Simulation summary

[ωB97X-D3(BJ)] gaseous Pt(CO)3(SMe2), name: tricarbonyl(dimethyl sulfide)platinum: ∠(C–Pt–S)_max = 104 deg